Computed values

- PuRhH₄ in #63: r²SCAN density of states at the Fermi energy including spin-orbit interaction 0.33 per eV per atom
- Sr2Ir3ZnGa4 in P-4m2: r²SCAN density of states at the Fermi energy including spin-orbit interaction 0.47 per eV per atom
- BaIrAuGa₂ in #123: r²SCAN density of states at the Fermi energy including spin-orbit interaction 0.26 per eV per atom
- Ca₂InBi₂ in #194: r²SCAN+rVV10 density of states at the Fermi energy including spin-orbit interaction 0.46 per eV per atom
- Ni₂Pt in #12: r²SCAN density of states at the Fermi energy including spin-orbit interaction 1.04 per eV per atom, atomization energy per atom with SOC 4.84 eV per atom
- YSb₂ in #64: r²SCAN+rVV10 density of states at the Fermi energy including spin-orbit interaction 0.24 per eV per atom
- Ni₈RuPt₂ in #2: r²SCAN density of states at the Fermi energy including spin-orbit interaction 1.01 per eV per atom, atomization energy per atom with SOC 4.83 eV per atom
- Cs₃Te₂₂ in #87: r²SCAN+rVV10 density of states at the Fermi energy including spin-orbit interaction 0.28 per eV per atom